Calculated properties

We ran SevenNet-0 (machine-learned potential) on SrNbPS6 in P312, no. 149 and found that its energy of formation is -0.76 eV per atom. We ran rSCAN on SrHf5 in P2/m, no. 10 (remark: doubtful: it includes the strain energy of another functional's geometry) and found that its energy of formation is 0.39 eV per atom. We ran revPBE+D3(BJ) on In3GaAlSb5 in Cm, no. 8 (remark: doubtful: it includes the strain energy of another functional's geometry) and found that its energy of formation is -0.02 eV per atom. When B3AlN2As2 in P3m1, no. 156 is calculated with AM05 (remark: doubtful: it includes the strain energy of another functional's geometry), the energy of formation is -0.14 eV per atom.